We ran DFT (PBEsol) on tetragonal barium lead telluride (Ba₄PbTe₅) (space group No. 139) and found that its E_f is -1.49 eV per atom.

When cubic NbMo₂ intermetallic (space group No. 227) is calculated with SevenNet-l3i5 (machine-learned potential), the E_f is -0.05 eV per atom.

When orthorhombic platinum boride (Pt₂B) (space group No. 58) is calculated with r2SCAN+SOC (remark: doubtful: it includes the strain energy of another functional's geometry), the E_f is -0.24 eV per atom.

We ran DFT (PBEsol) on trigonal barium cadmium oxide (BaCdO₂) (space group No. 152) and found that its E_f is -1.84 eV per atom.